Ga2GeSe (I-42d, #122), (110) slab, slab thickness = 6.1 Å; PET-OMAD-S (machine-learned potential); surface energy 0.60 J/m²
Sc4PdZnGa2, (11-20)-oriented slab, thickness ≈ 9 Å, indexed as {110} in the underlying cubic cell, Sn substituted for the outermost Ga; HSE12s (remark: doubtful: this k-mesh is coarse for a metal); work function 4.10 eV
Sn5CdTeSe5 (Cm, #8); r2SCAN; volume 28.2 Å³ per atom
Zr8Sn2C4SbAs (Imm2, #44); vdW-DF2 (remark: doubtful: it includes the strain energy of another functional's geometry); formation energy -0.72 eV per atom
SrMgZn (P4/nmm, #129), (001) slab, slab thickness = 8.0 Å; r²SCAN+rVV10+SOC; computed band gap 0.00 eV
Au3Zn (R-3m), Pt substituting for Au (next to 9 Au and 3 Zn), 3.7% Pt; r2SCAN; density of states within about 0.4 eV of the Fermi level 0.267 states/eV per atom
Pt7Ag5 (C2/m); EAM (force field); volume 15.2 Å³ per atom
Sr2Pd (I4/mcm, #140); HISS; density of states within about 0.2 eV of the Fermi level 0.418 states/eV per atom